Computed values

[r2SCAN + SOC] langasite-type La3Ga5SnO14, n-type carriers: Seebeck coefficient at 300 K (doping 1e+18 per cm³) = -382 μV/K, Seebeck coefficient at 300 K (doping 1e+19 per cm³) = -194 μV/K, Seebeck coefficient at 300 K (doping 1e+20 per cm³) = -59 μV/K